Computed values

crystal, space group, method, superconducting temperature by isotropic Eliashberg theory [K], observed
tetragonal Zr2As3Se, "P4mm, No. 99", isotropic Eliashberg theory in PBEsol, 0.0, -
pyrite-type rhodium diselenide, -, isotropic Eliashberg theory in PBEsol, 9.6, superconducting temperature = 6 K (C2)